Computed values

[LAK on r2SCAN geometries] amorphous oxide with a metal composition of In:Ga:Zn = 3:2:1, In atom (neighbours O at 2.15, 2.19, 2.21 and 2.24 Å; nearest metal Ga at 3.12 Å; 2.0 Å from the defect) with the most spin in its sphere at an O vacancy holding one H (charge 0; as H on metal; the missing O was bonded to 1 In, 1 Ga and 1 Zn; nearest metals Ga at 1.9 Å, In at 2.0 Å, Zn at 2.3 Å, In at 2.8 Å and Ga at 3.0 Å) (remark: not checked against measurements; a learned potential made the glass; it may ionize in a larger cell; the isotropic part lacks core polarization; this form is never the stable one in HSE06): Fermi contact term for ¹¹⁵In = 4745 MHz, A_min(¹¹⁵In) (hyperfine principal value of smallest magnitude) = 4663 MHz, principal hyperfine parameter Aii of ¹¹⁵In (second largest in magnitude) = 4665 MHz, largest-magnitude principal value of the ¹¹⁵In hyperfine tensor = 4908 MHz
[r2SCAN] HfO₂ (Pca2₁) doped with Ti at 6.25% of the cation sublattice, epitaxially strained to the (111) plane of the polar phase at +1% biaxial strain, in its own lowest-energy orientation, single Hf₃₀Ti₂O₆₄ SQS (remark: not checked against measurements): smallest pseudocubic lattice constant = 5.027 Å, intermediate pseudocubic lattice parameter = 5.058 Å, longest pseudocubic axis = 5.277 Å
[rev-vdW-DF2] CH₃OH* → CH₂OH* + H* on Ni/Si-terminated NiSi(111) (remark: this method missed its lab check): transition-state energy relative to the adsorbed reactant = 1.59 eV, ETS − E(gas-phase reactant) = 0.75 eV
[HSE06] O vacancy whose neighbors include 2 N in place of 2 O, near the interface of a-Al₂O₃ on a-InGaZnO₄, 1.2 Å deep in a-Al₂O₃, measured from interface 1 (remark: one site in one model; this method missed its lab check): isotropic hyperfine coupling constant A_iso of the 14N nucleus with the most spin density, charge state +4 = 38.8 MHz
[r2SCAN] Cl substituting for Mo at the (114)[1-10] symmetric tilt grain boundary in C11b MoSi2, substituting for Mo 0.3 Å from the boundary plane, one solute atom per 0.81 nm² (remark: not checked against measurements): solute binding energy relative to a substitutional site in bulk MoSi₂, negative if bound = -1.62 eV
[r2SCAN] amorphous Ga2O3, Ga atom (bonded to 4 O; 3.69 Å from the defect) (the higher in shift of 2 such) at an O vacancy holding two H (charge +2; as one H on metal and a hydroxyl; the missing O was bonded to 4 Ga; nearest metals Ga at 1.8 Å, Ga at 2.1 Å, Ga at 2.2 Å, Ga at 2.4 Å and Ga at 3.3 Å) (remark: not checked against measurements; a learned potential made the glass; without the cell's charged background, about 0.2 eV higher per unit of positive charge; with the core hole its sign may differ): Ga 1s binding energy shift in the initial-state approximation, relative to the Ga mean in the pristine film = 0.18 eV, Ga 1s BE shift (initial state only, same atom, defective minus pristine) = 0.07 eV
[B2GP-PLYP-D3(BJ)//ωB97X-D3(BJ)] gaseous TiS, name: titanium monosulfide (remark: the singlet is spin-contaminated, so the true gap is probably about twice this): singlet–triplet splitting ΔEST (singlet minus triplet, no ZPE) = 0.25 eV
[r2SCAN+rVV10] Y₂O₃ in non-crystalline form, reaction Y-O + H2O → Y-OH + H-O of one molecule with one Y-O bond, product state at one 2.32 Å bond chosen for a low-energy transition state, attacked Y bonded to 6 O, leaving O bonded to 3 Y at 96° and 131° to that bond (remark: a learned potential made the glass; other bonds change too; the molecule falls apart with no barrier): attacked-Y Bader charge = 2.19 e, net atomic charge of the leaving O from Bader analysis = -1.45 e, atoms-in-molecules (AIM) net charge of the molecule's oxygen = -1.36 e, atoms-in-molecules (AIM) net charge of the transferred hydrogen = 0.66 e
[r2SCAN ΔSCF] zinc-blende GaAs in F4̄3m, No. 216, complex of substitutional silicon on the arsenic site and a hydrogen interstitial (Si_As–Hᵢ), charge 0, atom: As with 4 Ga at 2.41 to 2.47 Å, 3.2 Å from the defect (remark: such values missed their lab check; one k-point can split like atoms by about 0.3 eV): As 3d core-level shift relative to the perfect crystal = 0.13 eV, initial-state term of ΔEB(As 3d) (defective minus perfect crystal) = 0.13 eV, final-state contribution to the As 3d core-level shift relative to the perfect crystal = 0.00 eV
[r2SCAN] Ru in P63/mmc, under a constant hydrostatic pressure of 4 GPa, in shear on (0001) along [1-100], other stresses relaxed, stress and strain counted from the hydrostatic state: strain enthalpy at 1.4% shear strain = 1.7 meV atom⁻¹, strain enthalpy at 3.5% shear strain = 10.4 meV atom⁻¹, strain enthalpy at 7% shear strain = 40.6 meV atom⁻¹, strain enthalpy at 10.5% shear strain = 86.2 meV atom⁻¹, strain enthalpy at 12.2% shear strain = 112.4 meV atom⁻¹, strain enthalpy at 14% shear strain = 139.3 meV atom⁻¹
[PBE0-D3(BJ)] gas-phase reaction NiCl2(OMe2) → NiCl2 + Me2O (remark: this method missed its lab check): bond dissociation energy at 298 K (as an enthalpy) = 81.4 kJ/mol, entropy of reaction at 298 K and 1 bar = 125 J/(mol K)
[transition-state theory on HSE06-D3(BJ)//r2SCAN+rVV10] low-cristobalite SiO₂(101) with 4.9 single silanol groups per square nanometre, reaction O-WCl4* + AlHMe2 → O-WHCl3* + AlMe2Cl (ligand swap with a co-reactant; following O-H* + WCl5 → O-WCl4* + HCl; the grafted W is bonded to one O and one OH of the surface), 1.63 nm² simulation cell (remark: not checked against measurements; the products lie above the transition state): log10 k (s⁻¹) for barrier crossing from the adsorbed state, 100 °C = 10.5, log10 k (s⁻¹) for barrier crossing from the adsorbed state, 200 °C = 10.9, log10 k (s⁻¹) for barrier crossing from the adsorbed state, 300 °C = 11.1, log10 k (s⁻¹) for barrier crossing from the adsorbed state, 400 °C = 11.3
[r2SCAN+rVV10] Co4 cluster adsorbed on clean ZrN(100), best structure from the search, no reaction with the substrate (remark: this method missed its lab check): Eb/n relative to isolated adatoms (positive = attractive) = 0.65 eV, adatom detachment energy (one atom, final state an isolated adatom) = 1.20 eV, E_bind per atom, free-atom reference (positive = stable) = 3.60 eV, binding energy relative to separate adsorbed clusters of 2 and 2 atoms (positive if bound) = 1.03 eV
[ωB97M-V//ωB97X-D3(BJ)] reaction CHBr₂⁺(g) → CHBr⁺(g) + Br(g) (remark: not checked against measurements): dissociation energy D_0 = 3.85 eV
[r2SCAN with semicore states] amorphous oxide with a metal composition of In:Ga:Zn = 3:1:2, O atom (bonded to 3 In and 1 Zn at 2.05 to 2.40 Å), defect-free, melt-quenched sample 2 (remark: such values missed their lab check; a learned potential made the glass): electric quadrupole coupling constant C_Q of the O-17 nucleus = 4.19 MHz
[PBEsol on rescaled r2SCAN geometries] Rh in Fm-3m, N-O pair (interstitial N and interstitial O), 108-site supercell (remark: not checked against measurements; only an order of magnitude, with no vibrational entropy): log₁₀ K_pair at 100 °C (dilute-limit equilibrium ratio of pair concentration to the product of isolated-solute concentrations, all per host atom) = 1.6, log₁₀ K_pair at 400 °C (dilute-limit equilibrium ratio of pair concentration to the product of isolated-solute concentrations, all per host atom) = 1.4
[r2SCAN+rVV10] unsupported (011) nanosheet comprising 16 cationic layers of m-ZrO₂ (P21/c), adsorbate-free (remark: not checked against measurements): surface formation energy (mean of both faces) = 1.80 J/m2, relative energy ΔE referenced to monoclinic P21/c bulk = 266.6 meV per cation, absolute vacuum-level difference between the two surfaces = 0.00 eV
[HSE06 on r2SCAN+rVV10 geometries] periodic (100) heterostructure of rutile-structured TiO₂ and SnO₂, period of 1 + 1 cation planes, relaxed to zero stress (remark: not checked against measurements): total energy referenced to 0.5 rutile-phase TiO₂ plus 0.5 rutile-phase SnO₂ = 51.0 meV per formula unit
[ωB97M-V/SMD//B3LYP-D4] first transition state in the aqueous cleavage of the Si-O bond of SiF3-OB(OH)2 (a cluster model of borosilicate glass) by water (helped by H3PO4), 3 further explicit waters, etchant at 1 mol/L, associative path; at this point: Si-O forms: Si(central)–O(leaving) Wiberg index = 0.72, intrinsic atomic orbital partial charge on the central silicon atom = 2.08 e, leaving O atom charge (IAO) = -0.88 e, WBI of the forming Si–O bond = 0.25
[a collision-limit estimate on CCSD(T)//PBE0-D3(BJ)] gas-phase reaction Pd(acac)2 → Pd(acac) + acac, acac: acetylacetonato (remark: not checked against measurements): maximum possible log10 k∞ at 200 °C, k∞ in s⁻¹ = -16.7, maximum possible log10 k∞ at 300 °C, k∞ in s⁻¹ = -9.9, maximum possible log10 k∞ at 400 °C, k∞ in s⁻¹ = -5.1
[r2SCAN on r2SCAN+rVV10 geometries] hydrogenated amorphous silicon carbonitride (a-SiCN:H, 39 at.% H, Si₃₆N₂₂C₂₈H₅₄ cell), reaction Si-H + H2O → Si-OH + H2 of one molecule with one Si-H bond, single typical site, bond length 1.5 Å, target Si coordination: 1 H, 1 N, 2 C, leaving H coordination: 1 Si (remark: barely checked against measurements; the glass is a bond-switching model; probably about 0.2 eV too low, to judge by coupled cluster on molecules): ΔE‡ (relative to the separated gas molecule and glass) = 1.64 eV, ETS − E(lowest state of the molecule beside the bond) = 1.96 eV
[r2SCAN] AlN in P6₃mc, No. 186, periodically ordered alloy containing 1 In_Al per 8 Al lattice sites, wurtzite phase, neutral Al₇InN₈ cell with P3m1 symmetry, sheared on the (101̄0) plane in the [1̄21̄0] direction, all other stresses relaxed to zero: d(Al–N) of the most stretched bond at shear strain γ = 0% = 1.928 Å, d(Al–N) of the most stretched bond at shear strain γ = 1.4% = 1.932 Å, d(Al–N) of the most stretched bond at shear strain γ = 3.5% = 1.937 Å, d(Al–N) of the most stretched bond at shear strain γ = 7% = 1.948 Å, d(Al–N) of the most stretched bond at shear strain γ = 10.5% = 1.959 Å, d(Al–N) of the most stretched bond at shear strain γ = 14% = 1.971 Å
[LAK on r2SCAN geometries] InGaZnO₄ in a low-density amorphous state at 5.24 g/cm³, O atom (neighbours Ga at 1.83 Å (which has 4 O), Zn at 1.90 Å (3 O), In at 2.07 Å (6 O); 2.95 Å from the defect) at an O vacancy holding one H (charge -1; as H on metal; the missing O was bonded to 2 Ga and 2 Zn; nearest metals Ga at 1.8 Å, Zn at 2.5 Å, Ga at 2.9 Å, In at 3.3 Å and Zn at 3.5 Å) (remark: such values missed their lab check; a learned potential made the glass; it may ionize in a larger cell; metals trap two of the electrons, and in HSE06 such forms are almost never as stable as charge +1; includes a lasting rearrangement of the glass): electric quadrupole coupling constant C_Q of the O-17 nucleus = 3.81 MHz, asymmetry parameter η of the electric field gradient tensor = 0.47
[rev-vdW-DF2] reaction Ir(MeCp)(cod)* + H* → Ir(cod)* + MeCpH* on Ir(211), MeCpH: 1-methylcyclopentadiene, cod: 1,5-cyclooctadiene (remark: this method missed its lab check; a much lower path may exist): barrier height from the separately adsorbed reactants = 1.48 eV